At the r2SCAN on r2SCAN+rVV10 geometries level, a surface Hf atom (bonded to 4 O and 2 F, and to O of the adsorbate; 1.1 Å below the adsorbate-free surface's top heavy atom; one of 2 alike) beside intact adsorbed Mo(CO)6 on fluorinated monoclinic HfO2(001) surface with 7.6 bridging F atoms per nm² (areal coverage of 0.95 per square nanometer) (remark: one of several forms of this termination; the surface is metastable, as it has a lower form) shows a Bader atomic charge q(Hf) in the electronic ground state of 2.65 e and a QTAIM charge of Hf in the presence of the core hole, including the hole's charge of 2.82 e.

According to r2SCAN on r2SCAN+rVV10 geometries, a Hf atom (in C4H13HfN2O; bonded to 2 N and O, and to 3 O of the surface) of the adsorbed product of the step O-Hf(NMe2)3* + H2O → O-Hf(NMe2)2(OH)* + HNMe2 (earlier: Hf(NMe2)4 binds at O-H and loses NMe2 as HNMe2) on hydroxylated (001) face of monoclinic-phase ZrO2 bearing 7.5 bridging OH groups per square nanometer (areal coverage of 0.93 per square nanometer) (remark: the product may have lower forms) has a Bader atomic charge q(Hf) in the electronic ground state of 2.54 e, a QTAIM charge of Hf in the presence of the core hole, including the hole's charge of 2.61 e and a number of electrons gained by the adsorbate on core-hole formation from Bader analysis, which overestimates the charge transfer of 0.31.

At the DFT (r2SCAN) level, Hf on Y's site next to Zr on Y's site in cubic Y2O3 (Ia-3) (charge 0, on the Y site with 6 O at 2.25 to 2.33 Å, atom: Hf with 6 O at 2.02 to 2.21 Å, part of the defect) shows a ground-state q_Bader(Hf) of 2.59 e.

At the r2SCAN on r2SCAN+rVV10 geometries level, a Hf atom (in C6H18HfN3; bonded to 3 N, and to 2 O of the surface) of the adsorbed product of the step O-H* + Hf(NMe2)4 → O-Hf(NMe2)3* + HNMe2 on hydroxylated wurtzite ZnO(10-10) with 3.0 on-top OH, 3.0 μ-OH and 3.0 H2O per square nanometre (areal coverage of 0.75 per square nanometer) (remark: the product may have lower forms) shows a Bader atomic charge q(Hf) in the electronic ground state of 2.44 e, a QTAIM charge of Hf in the presence of the core hole, including the hole's charge of 2.47 e and a number of electrons gained by the adsorbate on core-hole formation from Bader analysis, which overestimates the charge transfer of 0.24.